First-principles data

PBEsol gives CoFe<sub>14</sub>Ni [I4/mmm] an energy of mixing from Fe7Co and Fe7Ni in the P4/mmm structure of -0.069 meV/atom.